Calculated properties

With DFT-HSE06, we obtain for the rhombohedral KNCO(11-20) surface (R3m) (8.3-Å-thick slab) a calculated band gap of 5.51 eV. Calculations on the tetragonal MgTiCuIn(110) surface (P4mm) (10.7-Å-thick slab) with BEEF-vdW yield a density of states within about 0.2 eV of the Fermi level of 0.987 states/eV per atom. Calculations on rhombohedral ordered Ba0.75Sr0.25Mg2 (R3m) with DFT-r2SCAN yield a lattice constant a of 6.577 Å and a lattice constant c of 32.20 Å. With DFT-HSE06, we obtain for the orthorhombic VW2GeSi5(010) surface (Fmm2) (6.8-Å-thick slab) a calculated band gap of 0.00 eV. With DFT-r2SCAN, we obtain for monoclinic CaScAuTe3 (P2_1/m) (remark: doubtful: it includes the strain energy of another functional's geometry) a formation energy of -1.21 eV per atom. Calculations on a cerium-on-thorium substitution in a sheet of Th2S2SeH2 (12.5% Ce doping) with HISS yield a calculated widest gap near the Fermi level of 2.653 eV and a calculated gap between filled and empty levels of 2.653 eV. Calculations on a 2D sheet of monoclinic PtTeSe4 (C2/m) (1-layer-thick film) with rVV10 yield an electron affinity of 4.70 eV. Calculations on triclinic MoW2FeS4 (P-1) with MACE-MPA-0 (machine-learned potential) yield a bulk modulus of 93 GPa. With DFT-HSE06, we obtain for the orthorhombic ScPtIn2(001) surface (Cmcm) (7.6-Å-thick slab) a work function of 3.91 eV. With r²SCAN+SOC, we obtain for a phosphorus-on-carbon substitution in orthorhombic Hf4TiC2N3 (Immm) (substituted fraction x = 1/6) (remark: doubtful: it includes the strain energy of another functional's geometry) a substitution energy of 1.91 eV. Calculations on trigonal ordered Mg0.375Zn0.625S0.875Se0.125 (P3m1) with B1WC yield a calculated widest gap near the Fermi level of 2.818 eV and a calculated gap between filled and empty levels of 2.818 eV. With PET-MAD-S 1.6 (machine-learned potential), we obtain for the rhombohedral ordered In0.4Al0.6P0.8Sb0.2(11-20) surface (R3m) (4.1-Å-thick slab) a surface energy of 0.60 J/m². Calculations on a sulfur-on-chlorine substitution in rhombohedral Tl2InTiCl6 (R-3) (substituted fraction x = 1/18) with PBEsol+DMFT yield a largest lasting moment of a d shell in the paramagnet of 0.998 μB and a largest instantaneous moment of a d shell of 1.408 μB. With DFT-PBEsol, we obtain for the tetragonal Sc4Ge2O(100) surface (I4/mmm) (10.3-Å-thick slab) a calculated band gap of 0.00 eV. Calculations on Re substituting for Co in B2 CoGa (Pm-3m) (1 in 16) with MS2 yield a density of states within about 0.4 eV of the Fermi level of 0.418 states/eV per atom. Calculations on the tetragonal SrMg2PtSi(100) surface (I4mm) (8.8-Å-thick slab) with DFT-HSE06 (remark: doubtful: it includes the strain energy of another functional's geometry) yield a surface energy of 1.03 J/m².